formula & system & method & remark & result \\
\hline
gaseous Ni(Me-amd)2 & Me-amd: N,N'-dimethylacetamidinato & ωB97M-V//PBE0-D3(BJ) & - & singlet–triplet splitting, E$_{T}$ − E$_{S}$ 23.8 kJ/mol \\
gaseous PdI2 & - & PBE0-D3(BJ) & - & singlet–triplet splitting, E$_{T}$ − E$_{S}$ 25.2 kJ/mol \\
gaseous Ru(SiH3)Cp & - & ωB97M-V//ωB97X-D3(BJ) & - & E(triplet) − E(singlet) 47.8 kJ/mol \\
gaseous RuH(CH3)(tmm)(CO)2 & tmm: trimethylenemethane & ωB97M-V//ωB97X-D3(BJ) & a species has a lower, rearranged form & E(triplet) − E(singlet) 19.2 kJ/mol \\
gaseous Co(NH2NH)(CO)3 & - & PW6B95-D3(BJ)//ωB97X-D3(BJ) & - & E(triplet) − E(singlet) 29.1 kJ/mol \\
gaseous [VCl4]2 & - & r²SCAN-D4//PBE0-D3(BJ) & a ground state's spin is unsure & singlet–triplet splitting, E$_{T}$ − E$_{S}$ -0.1 kJ/mol \\
gaseous HfCl2 & - & PBE0-D3(BJ) & - & singlet–triplet splitting, E$_{T}$ − E$_{S}$ 24.9 kJ/mol \\
gaseous Ta(NMe2)3 & - & PBE0-D3(BJ) & - & singlet–triplet splitting, E$_{T}$ − E$_{S}$ 15.4 kJ/mol \\